{"formula": "amorphous In-Zn oxide (In:Zn = 5:1)", "case": "O atom (bonded to 3 In and 1 Zn; 2.61 Å from the defect) at an O vacancy holding two H (charge 0; as two H on metals; the missing O was bonded to 4 In and 1 Zn; nearest metals Zn at 1.7 Å, In at 2.4 Å, In at 2.6 Å, In at 2.7 Å and In at 2.7 Å)", "xc": "LAK on r2SCAN geometries", "remark": "such values missed their lab check; a learned potential made the glass", "C_Q (e²qQ/h) of ¹⁷O [MHz]": -2.40}
{"formula": "non-crystalline InGaZnO4", "case": "O atom (bonded to 1 In, 1 Ga and 1 Zn; to 1 In, 1 Ga and 2 Zn without the defect; 2.93 Å from the defect) at an O vacancy (charge +2; the missing O was bonded to 1 Ga and 2 Zn; nearest metals Zn at 2.3 Å, Zn at 3.0 Å, Ga at 3.4 Å, Zn at 3.5 Å and Ga at 3.6 Å)", "xc": "LAK on r2SCAN geometries", "remark": "such values missed their lab check; a learned potential made the glass; includes a lasting rearrangement of the glass", "C_Q (e²qQ/h) of ¹⁷O [MHz]": 2.63}
{"formula": "amorphous indium-gallium oxide (3:1 In:Ga)", "case": "O atom (neighbours In at 2.11 Å (which has 6 O), In at 2.16 Å (6 O), In at 2.30 Å (5 O), In at 2.64 Å (6 O); 2.58 Å from the defect) at interstitial H (charge -1; as H on metal; nearest metals In at 1.8 Å, In at 2.2 Å, In at 2.5 Å, In at 3.0 Å and In at 3.1 Å)", "xc": "DFT-r2SCAN", "remark": "such values missed their lab check; a learned potential made the glass; usually not the lowest form at this charge", "C_Q (e²qQ/h) of ¹⁷O [MHz]": -2.36, "asymmetry ηQ of the quadrupole coupling tensor": 0.57}
{"formula": "amorphous In-Zn oxide (In:Zn = 1:3)", "case": "O atom (bonded to 3 Zn; to 4 Zn without the defect; 1.86 Å from the defect) at interstitial H (charge +1; as a hydroxyl; nearest metals Zn at 2.5 Å, Zn at 2.5 Å, Zn at 2.6 Å, Zn at 2.6 Å and Zn at 2.6 Å)", "xc": "DFT-r2SCAN", "remark": "such values missed their lab check; a learned potential made the glass; includes a lasting rearrangement of the glass; the sign means little, as η is near 1", "C_Q (e²qQ/h) of ¹⁷O [MHz]": 3.05, "asymmetry ηQ of the quadrupole coupling tensor": 0.94}
{"formula": "a-InGaZnO (In:Ga:Zn = 4:1:1)", "case": "O atom (bonded to 3 In and 1 Zn; 3.30 Å from the defect) at an O vacancy holding two H (charge 0; as two H on metals; the missing O was bonded to 3 In and 1 Ga; nearest metals In at 2.2 Å, In at 2.2 Å, In at 2.2 Å, Ga at 2.3 Å and In at 3.1 Å)", "xc": "HSE06 on r2SCAN geometries", "remark": "such values missed their lab check; a learned potential made the glass", "C_Q (e²qQ/h) of ¹⁷O [MHz]": 2.70}
{"formula": "a-InGaZnO (In:Ga:Zn = 3:1:1)", "case": "O atom (bonded to 3 In and 1 Ga; 3.35 Å from the defect) at interstitial H (charge +1; as a hydroxyl; nearest metals In at 2.5 Å, In at 2.8 Å, In at 2.9 Å, In at 3.1 Å and In at 3.1 Å)", "xc": "LAK on r2SCAN geometries", "remark": "such values missed their lab check; a learned potential made the glass", "C_Q (e²qQ/h) of ¹⁷O [MHz]": 2.88}
{"formula": "a-InGaZnO (In:Ga:Zn = 2:1:1)", "case": "O atom (bonded to 1 In, 2 Ga and 1 Zn at 1.85 to 2.24 Å), non-defective cell, melt-quench realization 2", "xc": "HSE06 on r2SCAN geometries", "remark": "such values missed their lab check; a learned potential made the glass", "C_Q (e²qQ/h) of ¹⁷O [MHz]": 2.89}
{"formula": "a-InGaZnO (In:Ga:Zn = 1:1:2)", "case": "O atom (bonded to 2 In and 2 Zn; 2.98 Å from the defect) at an O vacancy holding two H (charge 0; as two H on metals; the missing O was bonded to 1 In and 3 Zn; nearest metals Zn at 1.8 Å, In at 2.1 Å, Zn at 2.1 Å, Zn at 2.6 Å and Zn at 3.5 Å)", "xc": "DFT-r2SCAN", "remark": "such values missed their lab check; a learned potential made the glass", "C_Q (e²qQ/h) of ¹⁷O [MHz]": -3.25, "asymmetry ηQ of the quadrupole coupling tensor": 0.71}
{"formula": "a-InGaZnO (In:Ga:Zn = 2:1:2)", "case": "O atom (bonded to 1 In and 3 Zn; 2.37 Å from the defect) at an O vacancy (charge +2; the missing O was bonded to 2 In and 2 Zn; nearest metals Zn at 1.8 Å, In at 2.3 Å, Zn at 2.9 Å, In at 2.9 Å and Zn at 3.2 Å)", "xc": "HSE06 on r2SCAN geometries", "remark": "such values missed their lab check; a learned potential made the glass", "C_Q (e²qQ/h) of ¹⁷O [MHz]": -2.15}
{"formula": "amorphous In-Ga oxide (In:Ga = 1:1)", "case": "O atom (bonded to 1 In and 2 Ga; 3.88 Å from the defect) at interstitial H (charge -1; as H on metal; nearest metals Ga at 1.7 Å, In at 2.0 Å, Ga at 2.7 Å, In at 3.3 Å and In at 3.3 Å)", "xc": "DFT-r2SCAN", "remark": "such values missed their lab check; a learned potential made the glass; usually not the lowest form at this charge", "C_Q (e²qQ/h) of ¹⁷O [MHz]": 5.89, "asymmetry ηQ of the quadrupole coupling tensor": 0.42}
{"formula": "amorphous indium-gallium oxide (1:5 In:Ga)", "case": "O atom (neighbours Ga at 1.90 Å (which has 4 O), Ga at 1.93 Å (4 O), Ga at 1.98 Å (4 O); 3.88 Å from the defect) at an O vacancy (charge +2; the missing O was bonded to 3 Ga; nearest metals Ga at 2.0 Å, Ga at 2.1 Å, Ga at 2.5 Å, In at 3.0 Å and Ga at 3.3 Å)", "xc": "HSE06 on r2SCAN geometries", "remark": "such values missed their lab check; a learned potential made the glass", "C_Q (e²qQ/h) of ¹⁷O [MHz]": 2.96, "asymmetry ηQ of the quadrupole coupling tensor": 0.63}
{"formula": "a-InGaZnO (In:Ga:Zn = 4:2:3)", "case": "O atom (bonded to 1 In and 2 Ga; 3.70 Å from the defect) at an O vacancy (charge +2; the missing O was bonded to 1 Ga and 2 Zn; nearest metals Zn at 2.0 Å, Ga at 2.1 Å, Zn at 2.3 Å, In at 3.5 Å and Ga at 3.6 Å)", "xc": "HSE06 on r2SCAN geometries", "remark": "such values missed their lab check; a learned potential made the glass", "C_Q (e²qQ/h) of ¹⁷O [MHz]": 4.81}
{"formula": "a-InGaZnO (In:Ga:Zn = 1:3:2)", "case": "O atom (bonded to 1 In and 2 Ga; 2.93 Å from the defect) at interstitial H (charge +1; as a hydroxyl; nearest metals Ga at 2.4 Å, Zn at 2.5 Å, Ga at 2.9 Å, In at 3.0 Å and In at 3.0 Å)", "xc": "DFT-r2SCAN", "remark": "such values missed their lab check; a learned potential made the glass", "C_Q (e²qQ/h) of ¹⁷O [MHz]": 5.54, "asymmetry ηQ of the quadrupole coupling tensor": 0.33}
{"formula": "a-InGaZnO (In:Ga:Zn = 1:3:6)", "case": "O atom (bonded to 2 Ga and 2 Zn; to 2 Ga and 1 Zn without the defect; 3.43 Å from the defect) at an O vacancy (charge +2; the missing O was bonded to 1 Ga and 3 Zn; nearest metals Zn at 2.0 Å, Zn at 2.5 Å, Zn at 2.7 Å, Ga at 2.8 Å and Ga at 3.1 Å)", "xc": "DFT-r2SCAN", "remark": "such values missed their lab check; a learned potential made the glass; includes a lasting rearrangement of the glass", "C_Q (e²qQ/h) of ¹⁷O [MHz]": 3.66, "asymmetry ηQ of the quadrupole coupling tensor": 0.07}
{"formula": "amorphous indium-zinc oxide (1:1 In:Zn)", "case": "O atom (bonded to 2 In and 2 Zn at 1.96 to 2.37 Å), non-defective cell, melt-quench realization 2", "xc": "r2SCAN with semicore states", "remark": "such values missed their lab check; a learned potential made the glass", "C_Q (e²qQ/h) of ¹⁷O [MHz]": 2.56}
{"formula": "amorphous Ga2O3", "case": "O atom (bonded to 2 Ga; to 3 Ga without the defect; 1.43 Å from the defect) at interstitial H (charge -1; as a hydroxyl; nearest metals Ga at 2.5 Å, Ga at 2.6 Å, Ga at 2.6 Å, Ga at 2.7 Å and Ga at 3.0 Å)", "xc": "LAK on r2SCAN geometries", "remark": "such values missed their lab check; a learned potential made the glass; metals trap two of the electrons, and in HSE06 such forms are almost never as stable as charge +1", "C_Q (e²qQ/h) of ¹⁷O [MHz]": -5.16}
{"formula": "a-InGaZnO (In:Ga:Zn = 1:2:1)", "case": "O atom (bonded to 2 In and 2 Ga; to 1 In and 2 Ga without the defect; 3.10 Å from the defect) at an O vacancy holding one H (charge +1; as H on metal; the missing O was bonded to 1 In and 2 Ga; nearest metals Ga at 1.9 Å, In at 2.0 Å, Ga at 2.9 Å, In at 3.1 Å and Zn at 3.3 Å)", "xc": "DFT-r2SCAN", "remark": "such values missed their lab check; a learned potential made the glass; includes a lasting rearrangement of the glass", "C_Q (e²qQ/h) of ¹⁷O [MHz]": 2.98, "asymmetry ηQ of the quadrupole coupling tensor": 0.42}
{"formula": "a-InGaZnO (In:Ga:Zn = 3:1:2)", "case": "O atom (neighbours Ga at 1.86 Å (which has 4 O), In at 2.11 Å (5 O), In at 2.22 Å (5 O); 3.56 Å from the defect) at an O vacancy holding one H (charge -1; as H on metal; the missing O was bonded to 4 In; nearest metals In at 1.9 Å, In at 2.0 Å, In at 2.3 Å, In at 2.3 Å and Ga at 3.5 Å)", "xc": "HSE06 on r2SCAN geometries", "remark": "such values missed their lab check; a learned potential made the glass; metals trap two of the electrons, and in HSE06 such forms are almost never as stable as charge +1", "C_Q (e²qQ/h) of ¹⁷O [MHz]": -3.21, "asymmetry ηQ of the quadrupole coupling tensor": 0.72}
{"formula": "a-InGaZnO (In:Ga:Zn = 5:1:6)", "case": "O atom (bonded to 1 In and 2 Zn; to 1 In and 3 Zn without the defect; 2.85 Å from the defect) at interstitial H (charge +1; as a hydroxyl; nearest metals Zn at 2.4 Å, Zn at 2.6 Å, In at 2.7 Å, In at 2.9 Å and Zn at 3.0 Å)", "xc": "DFT-r2SCAN", "remark": "such values missed their lab check; a learned potential made the glass; the sign means little, as η is near 1", "C_Q (e²qQ/h) of ¹⁷O [MHz]": -2.80, "asymmetry ηQ of the quadrupole coupling tensor": 0.95}